Computed values

C30H36Cl4Mn2N6 (P-1) by r2SCAN+rVV10 → effective density of valence states at 300 K 7.2e+20 per cm³, distance to the next valence band of its spin 0.00 eV, distance to the valence top of the other spin 1.92 eV